Q: What does SCAN give for monoclinic In$_2$Al$_4$P$_3$As$_3$ (space group No. 8) (remark: doubtful: it includes the strain energy of another functional's geometry)?
A: The ΔH$_f$ is -0.56 eV atom⁻¹.

Q: What does optB88-vdW give for rhombohedral Li$_4$AuCuSb$_2$ (space group No. 160)?
A: The ΔH$_f$ is -0.47 eV atom⁻¹.

Q: What does PBE+U give for hexagonal Eu$_9$W$_4$Pd (space group No. 194)?
A: The ΔH$_f$ is 0.37 eV atom⁻¹.

Task: estimate the GGA-PBE result for hexagonal Nb$_3$VN$_4$ (space group No. 187).
Answer: ΔH$_f$ -1.13 eV atom⁻¹